We ran DFT (r2SCAN) on HgGeI2 [R3m] and found that its r2SCAN gap without SOC is 2.03 eV. When C9H14O5 [P21] is calculated with DFT (r2SCAN), the r2SCAN gap without SOC is 4.54 eV.